With DFT-PBEsol, we obtain for Pt₃Cu₈ in C2/m, #12 a DOS near E_F (about ±0.4 eV) of 0.376 states/eV per atom.
Calculations on Nb₃TiC₂Sn₂ in P3m1, #156 with HSEsol yield a DOS near E_F (about ±0.4 eV) of 0.383 states/eV per atom.
Calculations on Rh₂NiS₄ in I4₁/amd, #141 with DFT-r2SCAN yield a DOS near E_F (about ±0.4 eV) of 0.597 states/eV per atom.
Calculations on Sn substituting for Pb in TiRu₂PbO₆ in R3, #146 (substitution level 1/4) with DFT-PBEsol yield a DOS near E_F (about ±0.4 eV) of 0.572 states/eV per atom, a degree of spin polarisation around E_F of -27.12 %, a total magnetic moment per cell of 5.588 μ_B and a largest on-site spin moment of 0.585 μ_B.